Crystal  Space group  Theory  Effective mass of electrons [m₀]
Cd5 Te7 Zn2  R3m  DFT (PBEsol)  0.06